First-principles data

r2SCAN + spin-orbit coupling predicts that free holes in tetragonal Ag2CdGeO4 (I-4) (remark: The undoped crystal's own electrons and holes change the coefficient by 10 μV/K or more up to 10²⁰ per cm³ at 300 K, up to 10²⁰ at 600 K and up to 10²¹ at 900 K, and the second set's often at heavier doping and lower temperature too. Those values, of which some even have their sign reversed, hang on the overlap, and on giving electrons and holes the same relaxation time. r2SCAN can close a real gap. HSE06 gives these bands a gap of 0.83 eV) has a thermopower at 900 K for a doping level of 1e+18 cm⁻³ of -57 μV K⁻¹, a thermopower at 900 K for a doping level of 1e+19 cm⁻³ of -54 μV K⁻¹, a thermopower at 900 K for a doping level of 1e+20 cm⁻³ of -23 μV K⁻¹ and a thermopower at 900 K for a doping level of 1e+21 cm⁻³ of 93 μV K⁻¹.
HSE06 + spin-orbit coupling gives electrons in BaCu2SnS4 (P3121) a thermopower at 900 K for a doping level of 1e+18 cm⁻³ of -452 μV K⁻¹, a thermopower at 900 K for a doping level of 1e+19 cm⁻³ of -259 μV K⁻¹ and a thermopower at 900 K for a doping level of 1e+20 cm⁻³ of -103 μV K⁻¹.